First-principles data

Task: estimate the HSE06 hybrid DFT result for hafnium-site indium (In(Hf)) in monoclinic hafnia (P2₁/c, #14) (remark: a charge may not be stable; not checked against measurements).
Answer: highest stable charge 2 e

Q: What does r²SCAN with HSE06 band edges give for interstitial Cr in GaAl7N8 (Cm) (an ordered alloy) (remark: a lower state may be missing; a further charge may be stable)?
A: The highest stable charge is 3 e and the lowest stable charge is 0.00 e.

Task: estimate the r²SCAN with HSE06 band edges result for zirconium-site tantalum (Ta(Zr)) in HZO (P2₁, #4) (alloy with ordered site occupancies) (remark: this method missed its lab check).
Answer: highest stable charge 1 e and lowest stable charge -1 e

Task: estimate the r²SCAN+rVV10 with HSE06 band edges result for selenium-site boron (B(Se)) in monoclinic arsenic selenide (P2₁/c, #14) (Wyckoff position 4e, coordinated by 2 As at 2.41 Å on average) (remark: a lower state may be missing).
Answer: highest stable charge 1 e and lowest stable charge -1 e